First-principles data

r²SCAN with a full core hole run on amorphous In-Ga-Zn oxide (In:Ga:Zn = 3:2:1), O atom (neighbours Ga at 1.85 Å (which has 4 O), Zn at 1.86 Å (4 O), In at 2.06 Å (5 O); 2.32 Å from the defect) at an O vacancy (charge +2; the missing O was bonded to 1 In, 2 Ga and 1 Zn; nearest metals In at 2.3 Å, Zn at 2.4 Å, Ga at 2.6 Å, Ga at 2.7 Å and Ga at 3.1 Å) (remark: such values missed their lab check; a learned potential made the glass) finished: O K-edge onset energy relative to that of the same atom in the defect-free cell = -0.02 eV, defect-induced shift of the same atom's O K-edge absorption centroid = -0.17 eV
r²SCAN+rVV10 run on Hf(NMe2)4 adsorbed on a free monolayer of MoSe2, non-dissociative adsorption, θ = 0.66 nm⁻² finished: shortest nonbonded H···Se distance between adsorbate H and surface Se = 2.83 Å
r²SCAN+rVV10 run on slab model of the orthorhombic Pbcn HfO₂ (011) surface (free-standing, 8 cation layers), hkl in the 4.9 × 5.7 × 5.2 Å cell setting, 2 H₂O/38 Å² adsorbed on each face (remark: the same calculation in HSE06 missed its lab check; sensitive to the arrangement of H; the k-mesh can miss a band edge) finished: IP (bulk VBM, higher-vacuum-level side) = 7.58 eV, IE from the bulk valence band edge (lower-E_vac face) = 7.55 eV
r²SCAN with semicore states run on amorphous indium gallium zinc oxide with an atomic ratio of In:Ga:Zn = 4:1:1, O atom (bonded to 4 In at 2.14 to 2.28 Å), undefected host, quenched structure no. 7 (remark: such values missed their lab check; a learned potential made the glass) finished: oxygen-17 quadrupolar coupling C_Q = -2.26 MHz
G0W0@ωB97X-D3(BJ)//ωB97X-D3(BJ) run on gaseous [CuCl]2, name: copper monochloride dimer (remark: not checked against measurements) finished: ionisation energy of occupied level 1, counted from the highest, degenerate levels grouped = 9.2 eV, ionisation energy of occupied level 2, counted from the highest, degenerate levels grouped = 9.2 eV, ionisation energy of occupied level 3, counted from the highest, degenerate levels grouped = 9.8 eV, ionisation energy of occupied level 4, counted from the highest, degenerate levels grouped = 10.2 eV, ionisation energy of occupied level 5, counted from the highest, degenerate levels grouped = 10.4 eV, ionisation energy of occupied level 6, counted from the highest, degenerate levels grouped = 10.4 eV
transition-state theory on HSE06-D3(BJ)//r²SCAN+rVV10 run on AlN(101̄0) with every surface Al capped by one OH and every surface N by one H, reaction O-H* + AlMe3 → O-AlMe2* + CH4 (first ligand exchange), calculated in a cell of 0.93 square nanometers (remark: r2SCAN+rVV10 missed its lab check on barriers) finished: log10 surface reaction rate constant (s⁻¹, from the adsorbed state, 100 °C) = 4.3, log10 surface reaction rate constant (s⁻¹, from the adsorbed state, 200 °C) = 6.1, log10 surface reaction rate constant (s⁻¹, from the adsorbed state, 300 °C) = 7.2, log10 surface reaction rate constant (s⁻¹, from the adsorbed state, 400 °C) = 8.1
r²SCAN-D4/SMD//B3LYP-D4 with no outer waters run on aqueous conversion of [Cu(C6H12NO4)(H2O)2]⁺ (distorted octahedral, doublet, ligand bound by 2 alcohol OH, 1 amine N and 1 carboxyl O, protonated at coordinated alcohol O ×2) to [Cu(C6H12NO4)(H2O)]⁺ (square pyramidal, doublet, ligand bound by 2 alcohol OH, 1 amine N and 1 carboxyl O, protonated at coordinated alcohol O ×2), balanced by liquid water; ligand, in any protonation state: bicinate (remark: not checked against measurements) finished: change in standard Gibbs free energy at 25 °C = 0.6 kJ mol⁻¹
rev-vdW-DF2 run on NH₂NH on Rh(111) with 9.9 preadsorbed CO per nm², 1.01 nm² of surface per periodic cell finished: shortest interfacial N–Rh bond, adsorbate N to surface Rh = 2.06 Å, intra-adsorbate N–H bond length = 1.03 Å, N–N bond distance in the adsorbate = 1.44 Å
hybrid DFT (HSE06) run on interstitial O near the interface of SiO2 on the polar faces of 4H-SiC, 0.3 Å into the 4H-SiC from interface 1, the Si face, (0001), of 4H-SiC against SiO2, bonded to 1 C + 1 Si at charge 0, bonded to 4 Si at charge -2 (remark: one site in one model; a metastable level; its depth differs with its charge; this method missed its lab check) finished: ε_vert(-1 → -2) − E_VBM of 4H-SiC = 2.15 eV, reorganisation energy released in charge state -2 after vertical charge transition from -1 = 1.09 eV, mass-weighted distortion ΔQ (-1/-2) = 1.9 amu^½ Å
ωB97M-V/SMD//B3LYP-D4 run on aqueous HF + H₃PO₄ etch step that breaks the Si-O bond of the SiO₂ model cluster Si(OH)F₂-OSiH₃, associative route in 1 M pre-associated etchant with 3 extra explicit solvent waters (remark: this method missed its lab check; the change with temperature is unreliable) finished: log10(k_Eyring/s⁻¹) per bond at 80 °C with 1 mol/L pre-associated etchant = 4.9, log10(k_Eyring/s⁻¹) per bond at 160 °C with 1 mol/L pre-associated etchant = 4.4
ωB97X-D3(BJ) run on gaseous HfCl4(NCMe)⁻, doublet, rearranged, anion of: (acetonitrile)tetrachlorohafnium finished: E_ZPE = 1.383 eV
r²SCAN+rVV10 run on Cl-covered buckled-dimer Si₀.₅Ge₀.₅(100)-p(2×2) (3.3 Cl per nm², starting from the bare surface), simulation cell with a 1.23 nm² cross-section parallel to the surface (remark: one random arrangement of the alloy) finished: number of back bonds broken in the simulation cell = 0
HSE06 on r²SCAN geometries run on non-crystalline In-Ga oxide of metal composition In:Ga = 1:5, Ga atom (bonded to 6 O; to 5 O without the defect; 3.58 Å from the defect) at interstitial H (charge -1; as a hydroxyl; nearest metals Ga at 2.3 Å, Ga at 2.5 Å, Ga at 2.6 Å, Ga at 2.7 Å and Ga at 2.7 Å) (remark: such values missed their lab check; a learned potential made the glass; metals trap two of the electrons, and in HSE06 such forms are almost never as stable as charge +1; includes a lasting rearrangement of the glass) finished: quadrupole interaction constant C_Q of the ⁷¹Ga nucleus = -10.4 MHz
HISS run on 4H-SiC, Al_Si–Fᵢ complex, Si_h site, net magnetic moment 0 μB at q = 0 and 1 μB at q = -1, not the lowest-energy form but a metastable one at q = 0 (remark: one charge is never the lowest (negative U); one vibration describes it poorly; such values missed their lab check) finished: dimensionless Huang–Rhys coupling constant S for the defect relaxing in charge state 0 from its charge -1 geometry = 61, accepting-mode phonon energy ħΩ for charge state 0, along the 0/-1 configuration coordinate = 36 meV, accepting-mode phonon energy ħΩ for charge state -1, along the 0/-1 configuration coordinate = 44 meV
hybrid DFT (HSE06) run on HfZrO₄ [Pc, monoclinic], Y_Hf–Hᵢ complex, ordered alloy, ground-state structure in each charge state (remark: the supercell may bias an open shell's anisotropy; not checked against measurements) finished: change in defect formation energy at -1.5% volumetric strain under hydrostatic deformation, charge state +1, Fermi level at the VBM = 182 meV, change in defect formation energy at +1.5% volumetric strain under hydrostatic deformation, charge state +1, Fermi level at the VBM = -182 meV, strain-induced shift in formation energy under -2% in-plane biaxial strain on (001), q = +1, EF = E_VBM = 305 meV, strain-induced shift in formation energy under +2% in-plane biaxial strain on (001), q = +1, EF = E_VBM = -281 meV, strain-induced shift in formation energy for charge state q = +1 with EF at the valence band maximum, uniaxial stress along [100], ε = -1% = 28 meV, strain-induced shift in formation energy for charge state q = +1 with EF at the valence band maximum, uniaxial stress along [100], ε = +1% = -27 meV
r²SCAN+rVV10 run on Co2 cluster adsorbed on clean IrO₂(110), adsorbed without reacting with the surface (remark: this method missed its lab check; the thin slab distorts) finished: energy of the non-flat (heaped or upright) geometry referenced to the flat-lying geometry = 2.80 eV
DFT (r2SCAN) run on missing oxygen atom in amorphous Sn-Zn oxide with an Sn-to-Zn atomic ratio of 2:1 (remark: a learned potential made the glass; not checked against measurements; the RPA puts such levels lower in energy; some of its traps are shallow in r2SCAN, and may ionise in a larger cell) finished: SD of the (+2/0) CTL over sites = 0.46 eV, standard deviation of the (+2/0) charge transition level over sites, after any downhill hop in each charge state = 0.44 eV, σ of the (+2/0) transition level over sites, same site for both charge states = 0.24 eV
DFT (PBEsol) run on otherwise H-saturated Si(110) surface, band of the bend of SiH bonded to three Si (8 modes per cell) at the reacting site after the step GaCl3(g) → GaCl2* + Cl* (at two bonded surface atoms (bare Si and bare Si)), cell covering 1.3 square nanometres (remark: the product may have lower forms) finished: harmonic freq. (intensity-weighted avg.) = 589 1/cm
DFT (r2SCAN) run on V_O near the SiO₂/GaN interface on the polar faces of GaN, 6.1 Å into the amorphous SiO2 from interface 1, the Ga face, (0001), of GaN against SiO2, total charge +1, reaction: Si-H-Si → Si-Si + H on a nearby anion (remark: one path at one site in one model; more than one step, with one saddle converged; the products have a lower arrangement; only H's modes are counted; not checked against measurements) finished: change in forward barrier height due to zero-point energy, for hydrogen = -0.053 eV, ZPE correction to Ea,fwd with D in place of H = -0.037 eV, zero-point energy correction to the reverse barrier for hydrogen = -0.164 eV, ΔZPE of the reverse barrier with deuterium = -0.116 eV, ΔE_ZPE (reaction, H) = 0.111 eV, ZPE correction to the reaction energy (D) = 0.079 eV
rev-vdW-DF2 run on atomic N adlayer on Ir(100), 1.19 nm² of surface per periodic cell (remark: the surface itself rearranges) finished: electron work function at a surface coverage of 8.4 nm⁻² = 5.80 eV, average Bader charge per adsorbate at a coverage of 8.4 nm⁻² = -0.76 e, electron work function at a surface coverage of 10.1 nm⁻² = 5.87 eV, average Bader charge per adsorbate at a coverage of 10.1 nm⁻² = -0.73 e, electron work function at a surface coverage of 11.8 nm⁻² = 6.06 eV, average Bader charge per adsorbate at a coverage of 11.8 nm⁻² = -0.71 e
DFT (r2SCAN) run on non-crystalline In-Ga oxide of metal composition In:Ga = 1:2, O atom (neighbours Ga at 1.80 Å (which has 3 O), In at 2.10 Å (6 O), In at 2.24 Å (7 O); 2.86 Å from the defect) at an O vacancy with one H 2.4 Å away (charge 0; as H on metal; the missing O was bonded to 2 In and 1 Ga; the metals nearest to the vacant site are Ga at 1.7 Å, In at 2.0 Å, In at 2.6 Å, In at 3.1 Å and Ga at 3.5 Å) (remark: not checked against measurements; a learned potential made the glass; this form is never the stable one in HSE06) finished: isotropic ¹⁷O hyperfine constant a_iso = -49.4 MHz, ¹⁷O hyperfine tensor eigenvalue closest to zero = -38.6 MHz, principal ¹⁷O hyperfine coupling constant of intermediate magnitude = -38.7 MHz, largest-magnitude ¹⁷O A-tensor principal component = -70.7 MHz
r²SCAN+rVV10 run on rock salt AlN with Be on 12.5% of the cation sites and Hf on 12.5% of the cation sites, stress-free, one quasi-random Al36Be6Hf6N48 cell finished: average effective coordination number of Al = 5.8, average first-shell bond length of Al = 2.031 Å, average effective coordination number of Hf = 5.8, average first-shell bond length of Hf = 2.133 Å, average effective coordination number of Be = 3.0, average first-shell bond length of Be = 1.739 Å
rev-vdW-DF2 run on bare RuAl(110), ordered monolayer of the alkyne C6H10 (R-C≡CH → RCC* + ½ H2, R = butyl), 5.32 molecules per nm², 2 per cell (remark: this kind of calculation missed its lab check; r2SCAN+rVV10's magnetism here may be an artefact) finished: monolayer thickness (top atom of the uncoated surface to top atom of the molecules, excluding H) = 6.9 Å
r²SCAN with half a core hole run on non-crystalline In-Ga oxide of metal composition In:Ga = 1:1, O atom (of a hydroxyl; neighbours Ga at 1.95 Å (which has 5 O), In at 2.16 Å (5 O); H at 0.975 Å; 0.98 Å from the defect) at interstitial H (charge +1; as a hydroxyl; nearest metals Ga at 2.4 Å, Ga at 2.4 Å, In at 2.8 Å, In at 2.9 Å and Ga at 3.0 Å), smeared by 1 eV, energy axis anchored to the peak position measured for ZnO (remark: such values missed their lab check; a learned potential made the glass; includes a lasting rearrangement of the glass) finished: rising-edge energy at 0.25 Mb in the O K-edge absorption spectrum = 533.42 eV, center of mass of the O K-edge XAS spectrum between 528 and 548 eV = 540.30 eV, O K-edge NEXAFS peak position (1st of 2) = 536.6 eV, E_peak (O K-edge XAS, 2nd of 2 peaks) = 541.2 eV
HSEsol run on α-quartz SiO₂ [P3₂21, trigonal], C_O–Cuᵢ complex, lowest-energy structure taken separately for each charge (remark: the supercell may bias an open shell's anisotropy; not checked against measurements) finished: P_min (q = 0), lowest principal value of the elastic dipole tensor Pij (P > 0 for expansion) = 2.1 eV, intermediate principal elastic dipole component, charge 0 (sign convention: positive = expansive) = 3.9 eV, P1 in the 0 charge state (elastic dipole principal values ordered P1 ≥ P2 ≥ P3, positive for dilatation of the crystal) = 9.3 eV
LAK on r²SCAN geometries run on Ga₂O₃ in the amorphous phase, O atom (bonded to 3 Ga at 1.86 to 2.13 Å), undefected host, quenched structure no. 7 (remark: such values missed their lab check; a learned potential made the glass) finished: oxygen-17 quadrupolar coupling C_Q = 4.70 MHz
PBE0-D3(BJ)//ωB97X-D3(BJ) run on gas-phase protolysis Cu(hfac)(cod) + CH3OH → Cu(CH3O)(cod) + Hhfac, Hhfac: hexafluoroacetylacetone (enol), cod: 1,5-cyclooctadiene, hfac: hexafluoroacetylacetonate (remark: the same calculation in ωB97M-V missed its lab check on transition metals' reaction enthalpies) finished: enthalpy change from reactants to products at 298 K = 144.4 kJ mol⁻¹
PBEsol on HSE06 geometries run on wurtzite GaN [P63mc], Mg on Ga's site next to Zn on Ga's site, charge -1, spin 1/2, about C1 symmetry, nucleus: Ga with 4 N at 1.92 to 1.95 Å, 1.92 Å from the atom with the most spin, mean of 2 alike finished: local spin population from Voronoi analysis = 0.000 electrons
RPBE on rescaled r²SCAN geometries run on hexagonal TaSi₂ [P6₂22, hexagonal], N bound to the Ta vacancy (remark: not checked against measurements) finished: base-10 logarithm of the number of vacancies per host atom needed to bind half of the nitrogen atoms at 100 °C = -13.8, base-10 logarithm of the number of vacancies per host atom needed to bind half of the nitrogen atoms at 400 °C = -7.9, base-10 logarithm of the number of vacancies per host atom needed to bind half of the nitrogen atoms at 800 °C = -5.2
DFT (PBEsol) run on cubic Au [Fm3̄m, cubic], Mg solute substituting for Au at the 60° dislocation with Burgers vector 1/2⟨110⟩, slip vector 1/2⟨110⟩ on (111), line sense along ⟨110⟩, one defect per 8.7 Å of dislocation length (remark: the same calculation in r2SCAN missed its lab check in other metals) finished: defect–dislocation interaction energy, with attraction counted as positive = 0.04 eV
PBEsol on HSE06 geometries run on SiO2 on relaxed Si0.75Ge0.25(001), Ge dangling bond (backed by two Si and one Ge) (charge -1; 1.0 Å into the Si0.75Ge0.25 from the interface; nearest its centre are Ge at 0.0 Å, Si at 2.4 Å and Si at 2.5 Å) in a stack (remark: atoms' shifts narrowly missed their lab check; one small model of the interface; the alloy is an ordered stand-in) finished: defect-induced initial-state ΔEB(O 1s) for one atom at a distance of 4.0 Å from the defect center = -0.31 eV, defect-induced initial-state ΔEB(Si 2p) for one atom at a distance of 4.0 Å from the defect center = -0.34 eV, defect-induced Si 2p core-level binding energy shift (initial-state approximation, single atom at 4.1 Å from the defect centre, lower-valued of 2 groups there) = -0.35 eV, defect-induced Si 2p XPS binding energy shift in the initial-state approximation for the one atom of the higher-valued of 2 types located 4.1 Å from the center of the defect = -0.23 eV
r²SCAN+rVV10 run on an adatom of Ni on the Se face on free-standing monolayer MoSSe (Janus 2H) (remark: such values missed their lab check) finished: transition level ε(0/+) measured from the VBM = -0.08 eV, transition level ε(0/+) measured down from the CBM = 1.75 eV, ε(+1/0) − E_vac = -5.96 eV